Calculated properties

Compound  Space group  System  Method  Remark  Result
TiTaCo2Al4  P4mm  neutral vacancy on the titanium sublattice, 32 atoms per supercell  PBEsol  -  density of states within about 0.4 eV of the Fermi level 0.740 states/eV per atom
Pt5Cu3  P1  neutral vacancy on the platinum sublattice (site 4 of 5), 24 atoms per supercell  r2SCAN+rVV10  -  density of states within about 0.4 eV of the Fermi level 0.824 states/eV per atom
Pt2Ni3Sn4  P3m1  neutral vacancy on the nickel sublattice (next to 2 Pt and 6 Sn), 36 atoms per supercell  r²SCAN  -  density of states within about 0.4 eV of the Fermi level 0.430 states/eV per atom
Ti2NbTa2C5  R-3m  neutral vacancy on the titanium sublattice, 40 atoms per supercell  mBEEF  -  density of states within about 0.4 eV of the Fermi level 0.268 states/eV per atom
Hf5TaRu6  Immm  neutral vacancy on the hafnium sublattice (site 3 of 3), 24 atoms per supercell  r²SCAN  -  density of states within about 0.4 eV of the Fermi level 0.238 states/eV per atom
Mg3Y3AuAgCu  P3  neutral B interstitial, 27-atom cell  LDA  -  density of states within about 0.4 eV of the Fermi level 0.758 states/eV per atom
Fe3Co7Pd2  Pmmm  -  PBEsol  -  density of states within about 0.4 eV of the Fermi level 0.969 states/eV per atom; spin polarisation near the Fermi level -51.61 %; largest spin moment on one atom 2.736 μB
tistarite (Ti2O3)  -  titanium-site chromium, with 25% chromium  HSE06  doubtful: the cells may be in different spin or electronic states, so their differences needn't come from the stated change  density of states within about 0.4 eV of the Fermi level 0.001 states/eV per atom
CsV2S2O  P4/mmm  -  r²SCAN  -  density of states within about 0.4 eV of the Fermi level 0.301 states/eV per atom; largest spin moment on one atom 1.735 μB
ZrGaAl2  I4/mmm  -  HSEsol  -  density of states within about 0.4 eV of the Fermi level 0.253 states/eV per atom
Sc4BiTe3  I4/mmm  -  PBEsol  -  density of states within about 0.4 eV of the Fermi level 0.669 states/eV per atom
V3Ir  Fm-3m  -  PBEsol  -  density of states within about 0.4 eV of the Fermi level 0.817 states/eV per atom
GeSi7  R-3m  silicon-site boron (next to 6 Si), on 1 of 28 sublattice sites  PBEsol  -  density of states within about 0.4 eV of the Fermi level 0.473 states/eV per atom
Hf3ZrBi2P2  P3m1  Sc substituting for Zr, 1 in 4  r²SCAN  -  density of states within about 0.4 eV of the Fermi level 0.350 states/eV per atom
1T-VS2  P-3m1  Ta substituting for V, 1 in 9  r2SCAN+D3(BJ)  -  density of states within about 0.4 eV of the Fermi level 0.481 states/eV per atom; spin polarisation near the Fermi level 77.06 %; net spin moment of the cell 8.968 μB; largest spin moment on one atom 1.198 μB
MgMoRh2  P4/mmm  neutral vacancy on the rhodium sublattice, 32 atoms per supercell  r²SCAN  -  density of states within about 0.4 eV of the Fermi level 0.648 states/eV per atom
SrPd4In  F-43m  neutral Pd-on-In antisite, 24-atom cell  BEEF-vdW  -  density of states within about 0.4 eV of the Fermi level 0.595 states/eV per atom
BaAu2GaAl  Cmme  -  LDA  -  density of states within about 0.4 eV of the Fermi level 0.552 states/eV per atom
ScMnAsO  P4/nmm  scandium-site cadmium, on 1 of 8 sublattice sites  AM05  -  density of states within about 0.4 eV of the Fermi level 0.401 states/eV per atom; spin polarisation near the Fermi level -40.08 %; net spin moment of the cell 13.14 μB; largest spin moment on one atom 1.819 μB
Mg2AuAg  P4/mmm  magnesium-site calcium, on 1 of 16 sublattice sites  r2SCAN-L  -  density of states within about 0.4 eV of the Fermi level 0.297 states/eV per atom
Zr3Se2  Fmmm  -  PBEsol  -  density of states within about 0.4 eV of the Fermi level 0.580 states/eV per atom
D022 VPt3  I4/mmm  Au substituting for Pt (site 1 of 2), 1 in 24  BEEF-vdW  -  density of states within about 0.4 eV of the Fermi level 0.903 states/eV per atom; spin polarisation near the Fermi level 27.44 %; net spin moment of the cell 5.582 μB; largest spin moment on one atom 0.839 μB
Ba5Rh2Au  Fmmm  -  r2SCAN+SOC  -  density of states within about 0.4 eV of the Fermi level 0.640 states/eV per atom
CaRh2GaGe  I4mm  neutral Rh vacancy, 25-atom cell  EV93  -  density of states within about 0.4 eV of the Fermi level 0.476 states/eV per atom